Calculated properties

With r²SCAN, we obtain for ScPd8Sb2 in No. 71 a ΔHf of -0.58 eV atom⁻¹.
With r²SCAN, we obtain for BaMgAuAl2 in No. 44 a stiffness coefficient c11 of 101 GPa, a stiffness coefficient c12 of 22.8 GPa, a stiffness coefficient c13 of 44.9 GPa, a stiffness coefficient c22 of 103 GPa, a stiffness coefficient c23 of 40.4 GPa and a stiffness coefficient c33 of 84.1 GPa.
Calculations on NiSnCl6 in P-31c with r²SCAN+U+rVV10 yield a largest sphere-integrated spin magnetic moment of 1.67 Bohr magnetons.
Calculations on ThFe2SiC in No. 63 with r²SCAN yield a Fe-projected spin moment magnitude from a calculation with spin-orbit coupling of 2.26 Bohr magnetons.